Hf1 Si8 Ta1 Ti2 (Pm), vanadium atom occupying a titanium lattice site (site 2 of 2), 1 in 4 by optB88-vdW → near-Fermi-level density of states (DOS, window half-width ≈ 0.4 eV) 0.411 states/eV per atom
Bi$_{2}$S$_{3}$ (bismuth trisulfide) (C2/m) by PBE+D3(BJ) → a-axis length 6.953 Å, b-axis lattice constant 4.013 Å, c-axis length 9.430 Å, calculated density 6.694 g/cm3, average nearest-neighbor distance 2.778 Å, mean nearest-neighbour (NN) distance of sulfur for a coordination number of 3 2.809 Å; vs observed: Bi2S3 (bismuthinite, Pnma): density = 6.78 g/cm³ (natural mineral)
Hf2TiCN2 (P3m1), Si substituting for C, 1 in 4 by LDA (remark: doubtful: it includes the strain energy of another functional's geometry) → substitution energy 3.7 eV
C2 Si1 Ta1 (P3m1), neutral carbon vacancy defect (v$_\text{C}$) (next to 3 Si and 1 Ta), 36-atom cell by r2SCAN → mean outward relaxation of the nearest neighbours around the defect -0.156 Å, largest host-atom relaxation distance 0.471 Å
MoP (molybdenum monophosphide) (P3m1), arsenic atom occupying a phosphorus lattice site (As$_\text{P}$), 1 in 18 by PBEsol → near-Fermi-level density of states (DOS, window half-width ≈ 0.4 eV) 0.395 states/eV per atom
YSc3InN5 (Imm2), (010) surface, 6.9 Å film by MACE-MPA-0 (machine-learned potential) → surface energy σ 1.1 J/m2
anhydrite (anhydrous calcium sulfate), (100) surface plane, 10.5 Å film by PET-OMAD-S (machine-learned potential) → surface energy σ 0.3 J/m2
Cs2 O3 Pb1 (Cmcm), neutral interstitial cesium (Cs$_\text{i}$), 36-atom cell, from the pure elements by PBEsol (remark: doubtful) → E$_{f}$ 1.2 eV